DFT results

Task: estimate the r²SCAN result for CaAs2O6 (space group P6_3/mcm, #193).
Answer: cutoff MFP giving half of the total lattice thermal conductivity at 300 K by the BTE with the r2SCAN meta-GGA 39.5 nm and four-phonon contribution to the total scattering rate of heat-carrying phonons at 300 K (BTE, r2SCAN) 3.4 %

Q: What does r2SCAN+rVV10 give for C (carbon) (space group Immm, #71)?
A: The cutoff MFP giving half of the total lattice thermal conductivity at 300 K by the BTE with the r2SCAN meta-GGA is 558.8 nm, the isotope-pure κ_ph at T = 300 K, averaged over directions (BTE, r2SCAN) is 89.10 W m-1 K-1 and the four-phonon contribution to the total scattering rate of heat-carrying phonons at 300 K (BTE, r2SCAN) is 0.8 %.

Task: estimate the r²SCAN result for Gd2Si2O7 (gadolinium pyrosilicate) (space group P2_1/c, #14).
Answer: cutoff MFP giving half of the total lattice thermal conductivity at 300 K by the BTE with the r2SCAN meta-GGA 24.3 nm and four-phonon contribution to the total scattering rate of heat-carrying phonons at 300 K (BTE, r2SCAN) 6.0 %

Q: What does r²SCAN give for GdLuO3 (space group C2)?
A: The cutoff MFP giving half of the total lattice thermal conductivity at 300 K by the BTE with the r2SCAN meta-GGA is 131.6 nm and the four-phonon contribution to the total scattering rate of heat-carrying phonons at 300 K (BTE, r2SCAN) is 2.5 %.

Q: What does r2SCAN+rVV10 give for patronite VS4 (space group C2/c)?
A: The cutoff MFP giving half of the total lattice thermal conductivity at 300 K by the BTE with the r2SCAN meta-GGA is 38.1 nm and the four-phonon contribution to the total scattering rate of heat-carrying phonons at 300 K (BTE, r2SCAN) is 10.0 %.

Task: estimate the r2SCAN+rVV10 result for In2VTe4 (space group P-3m1, #164).
Answer: cutoff MFP giving half of the total lattice thermal conductivity at 300 K by the BTE with the r2SCAN meta-GGA 55.2 nm and four-phonon contribution to the total scattering rate of heat-carrying phonons at 300 K (BTE, r2SCAN) 10.0 %

Q: What does r²SCAN give for Cu2CdSnSe3S (space group Cm)?
A: The cutoff MFP giving half of the total lattice thermal conductivity at 300 K by the BTE with the r2SCAN meta-GGA is 203.0 nm and the four-phonon contribution to the total scattering rate of heat-carrying phonons at 300 K (BTE, r2SCAN) is 18.3 %.

Task: estimate the r2SCAN+rVV10 result for Be6Al4Si8C11N4 (space group P3m1).
Answer: cutoff MFP giving half of the total lattice thermal conductivity at 300 K by the BTE with the r2SCAN meta-GGA 140.2 nm, isotope-pure κ_ph at T = 300 K, averaged over directions (BTE, r2SCAN) 117.04 W m-1 K-1 and four-phonon contribution to the total scattering rate of heat-carrying phonons at 300 K (BTE, r2SCAN) 2.2 %